Simulation summary

Task: estimate the rev-vdW-DF2 result for CH<sub>3</sub>O coadsorbed with EtCp on Mo(110) (EtCp preadsorbed at 2.3 nm⁻²) (lateral cell area: 1.75 nm²).
Answer: minimum bond length from adsorbed-species oxygen to surface molybdenum 2.15 angstrom, r(C–H) within the adsorbate 1.10 angstrom and r(C–O) within the adsorbate 1.43 angstrom